{"compound": "SnCuAsTe", "space_group": "R3m", "method": "r²SCAN+rVV10", "bulk modulus B0 [GPa]": 60}
{"compound": "ErCu2Ge2", "space_group": "I4/mmm", "method": "r2SCAN meta-GGA", "bulk modulus B0 [GPa]": 114}
{"compound": "Hg8ReAs7P8", "space_group": "P1", "method": "r²SCAN+rVV10", "bulk modulus B0 [GPa]": 38}
{"compound": "Ba2O", "space_group": "P4/nmm", "method": "r2SCAN meta-GGA", "bulk modulus B0 [GPa]": 19}
{"compound": "TiY2N3", "space_group": "Immm", "method": "DFT (PBEsol)", "bulk modulus B0 [GPa]": 199}
{"compound": "UCd2O5", "space_group": "C2/c", "method": "r2SCAN meta-GGA", "bulk modulus B0 [GPa]": 113}
{"compound": "CaYBiSe4", "space_group": "Pnma", "method": "r²SCAN+rVV10", "bulk modulus B0 [GPa]": 56}
{"compound": "VMo", "space_group": "Cmmm", "method": "r2SCAN meta-GGA", "bulk modulus B0 [GPa]": 235}
{"compound": "In3CuSb2Te2", "space_group": "P-4m2", "method": "r2SCAN meta-GGA", "bulk modulus B0 [GPa]": 46}
{"compound": "Hg7RuAs16", "space_group": "P1", "method": "r²SCAN+rVV10", "bulk modulus B0 [GPa]": 38}
{"compound": "perovskite ErLaO3", "method": "r2SCAN meta-GGA", "bulk modulus B0 [GPa]": 154}
{"compound": "CoZrGe3", "space_group": "Pbcm", "method": "r2SCAN meta-GGA", "bulk modulus B0 [GPa]": 129}